Task: estimate the r2SCAN+rVV10, against HSE06's band edges result for a Hᵢ center in InSe (P-3m1).
Answer: defect's donor level, below the conduction-band bottom 0.40 eV, defect's acceptor level, above the valence-band top 0.59 eV, defect's deepest level, from the nearer band edge 0.40 eV and formation energy of interstitial H⁺ at the valence-band top 1.25 eV

Q: What does learned potential, on a structure that it relaxed and DFT didn't give for the (001) facet of AlCd₂Ti₃ (P4mm) (slab: large)?
A: The adsorption energy of H by a learned potential, on a structure that it relaxed and DFT didn't is -0.38 eV, the adsorption energy of N by a learned potential, on a structure that it relaxed and DFT didn't is -1.02 eV and the adsorption energy of H less that of N by a learned potential, on a structure that it relaxed and DFT didn't is 0.65 eV.

Q: What does DFT-r2SCAN give for the (001) facet of Sn₃Ga₁₆Zn₅As₂₄ (P2)?
A: The surface energy is 0.69 J/m².

Q: What does r2SCAN+rVV10 give for Be3TeSe2 (Imm2)?
A: The net moment is 0.00 μB per atom.

Task: estimate the DFT-r2SCAN result for the (100) surface of Na16Si7O20(O2)2 (P1).
Answer: surface energy 0.42 J/m²

Q: What does DFT-HSE06 give for Be₂MgSe₃ (Imm2)?
A: The complexity factor of the holes in HSE06 is 1.4, the hole mass in HSE06, in the lightest direction is 0.29 mₑ, the hole mass in HSE06, in the heaviest direction is 2.75 mₑ, the least vertical distance from the holes' band to the next, near its edge, in HSE06 is 0.12 eV, the assured complexity factor of the holes in HSE06 is 1.4 and the assured density-of-states mass of the holes in HSE06 is 0.77 mₑ.

Q: What does r2SCAN+rVV10 give for GdCuMg₂B₈F₃₂ (P-1)?
A: The energy of formation is -3.20 eV per atom.

Q: What does DFT-r2SCAN give for the (10-12) surface of Zr2In (P63/mmc)?
A: The surface energy is 1.65 J/m².

Task: estimate the DFT-HSE06 result for Ir₂Ba₃O₉ (P-3m1).
Answer: energy of formation -1.65 eV per atom

Q: What does DFT-r2SCAN give for V₂Nb₂Ta₃S₂ (I4/mmm)?
A: The calculated band gap is 0.00 eV.

Q: What does DFT-r2SCAN give for Cs2Zr27Bi18N18 (P3m1)?
A: The volume is 22.6 Å³ per atom.

Q: What does DFT-r2SCAN give for TaGeAs (C2/m)?
A: The energy of formation is -0.29 eV per atom.

Task: estimate the r2SCAN+rVV10 result for CsIr4Al3Si (P4/nmm).
Answer: net moment 0.00 μB per atom

Task: estimate the r2SCAN+rVV10 result for Bi₄Ag₅S₉ (I4/mmm).
Answer: energy of formation -0.26 eV per atom

Q: What does r2SCAN+rVV10 give for RhPrTe (F-43m)?
A: The density is 8.36 g/cm³ and the energy above competing phases is -7 meV/atom.

Q: What does r2SCAN+rVV10 give for MgCa₄Te₅ (R-3m)?
A: The shear modulus is 27 GPa and the Young's modulus is 67 GPa.